{"compound": "RbK2CdF5", "space_group": "Immm", "method": "DFT-HSE06", "calculated electronic band gap [eV]": 6.22}
{"compound": "MgSiF6·6H2O", "space_group": "P21/c", "method": "DFT-HSE06", "calculated electronic band gap [eV]": 7.95}
{"compound": "CeGaRbSe4", "space_group": "No. 11", "method": "r2SCAN+rVV10", "calculated electronic band gap [eV]": 0.23}
{"compound": "ClH2O2Pu", "space_group": "No. 11", "method": "DFT-HSE06", "calculated electronic band gap [eV]": 3.29}
{"compound": "AuH4LiRb2", "space_group": "No. 70", "method": "DFT-HSE06", "calculated electronic band gap [eV]": 2.95}
{"compound": "C10H18O4", "space_group": "No. 2", "method": "DFT-HSE06", "calculated electronic band gap [eV]": 4.95}
{"compound": "BiCuIO6", "space_group": "No. 15", "method": "DFT-HSE06", "calculated electronic band gap [eV]": 2.95}
{"compound": "C2NbTa", "space_group": "No. 123", "method": "DFT-r2SCAN", "calculated electronic band gap [eV]": 0.00}
{"compound": "Cs2AgBr3", "space_group": "Pnma", "method": "r2SCAN+rVV10", "calculated electronic band gap [eV]": 3.26}
{"compound": "BaPbZn", "space_group": "No. 194", "method": "DFT-HSE06", "calculated electronic band gap [eV]": 0.00}
{"compound": "IrO9V3", "space_group": "No. 15", "method": "r2SCAN+U", "calculated electronic band gap [eV]": 0.79}
{"compound": "BiCuO2", "space_group": "Immm", "method": "DFT-HSE06", "calculated electronic band gap [eV]": 1.64}